crystal	space group	system	functional	remark	result	lab value
monoclinic gallium aluminum arsenide Ga3Al5As8	Cm, no. 8	Sn_{Al} (site 3 of 4), site fraction 1/20	SOGGA	-	calculated widest gap in the density of states around EF 0.927 eV; calculated HOMO-LUMO energy gap ΔEHL 0.000 eV	-
trigonal GeS4Se6Sn4	P3m1, no. 156	Si_{Sn} (site 2 of 4), site fraction 1/12	LAK	-	calculated widest gap in the density of states around EF 0.563 eV; calculated HOMO-LUMO energy gap ΔEHL 0.563 eV	-
AlSCl	C2/m	Te substituting for S, 1 in 12	HSE06+D3(BJ)	-	calculated widest gap in the density of states around EF 4.449 eV; calculated HOMO-LUMO energy gap ΔEHL 4.449 eV	-
monoclinic gallium aluminum arsenide Ga2AlAs3	Cc, no. 9	neutral Al_{i}, calculated in a cell of 48 atoms	r2SCAN+D3(BJ)-ATM	-	calculated widest gap in the density of states around EF 0.683 eV; calculated HOMO-LUMO energy gap ΔEHL 0.000 eV	-
monoclinic S3Se4TeZn8	Pm, no. 6	neutral Vac_{Zn} (site 8 of 8), calculated in a cell of 32 atoms	HSE06	doubtful: a missing or small moment may come from starting with too little spin, or none	calculated widest gap in the density of states around EF 2.124 eV; calculated HOMO-LUMO energy gap ΔEHL 0.000 eV	-
monoclinic ClSTl3	C2/m, no. 12	Ca_{Tl} (next to 3 S), site fraction 1/18	HSE06	-	calculated widest gap in the density of states around EF 0.708 eV; calculated HOMO-LUMO energy gap ΔEHL 0.000 eV	-
orthorhombic silver bismuth tin sulfide AgBiSnS4	Imma, no. 74	-	r2SCAN+D3(BJ)-ATM	-	calculated widest gap in the density of states around EF 0.407 eV; calculated HOMO-LUMO energy gap ΔEHL 0.407 eV	-
orthorhombic Cl2H2MnO	Pnma, no. 62	N_{O}, site fraction 1/8	CAM-B3LYP	-	calculated widest gap in the density of states around EF 5.543 eV; calculated HOMO-LUMO energy gap ΔEHL 5.543 eV; net spin magnetic moment per cell 39 μ_B; maximum atom-resolved spin moment 4.402 μ_B	-
orthorhombic barium yttrium copper telluride BaYCuTe3	Cmcm, no. 63	Zn_{Cu}, dopant: Zn, 16.7%	HSE06	-	calculated widest gap in the density of states around EF 1.207 eV; calculated HOMO-LUMO energy gap ΔEHL 0.000 eV	-
rutile O2Ti	P42/mnm, no. 136	-	GW (G0W0@r2SCAN)	-	calculated widest gap in the density of states around EF 3.280 eV; calculated HOMO-LUMO energy gap ΔEHL 3.280 eV	band gap 3.06 eV (rutile, 298 K)
rhombohedral indium gallium aluminum nitride In2Ga3AlN6	R3, no. 146	P_{N} (site 4 of 4), site fraction 1/12	DD-r2SCANH	-	calculated widest gap in the density of states around EF 2.342 eV; calculated HOMO-LUMO energy gap ΔEHL 2.342 eV	-
trigonal zinc telluride ZnTe	P-3m1, no. 164	neutral Te_{Zn}, calculated in a cell of 36 atoms	TM	-	calculated widest gap in the density of states around EF 0.963 eV; calculated HOMO-LUMO energy gap ΔEHL 0.963 eV	undoped ZnTe (phase not stated): band gap 2.25 eV (direct, mainly room-temperature values)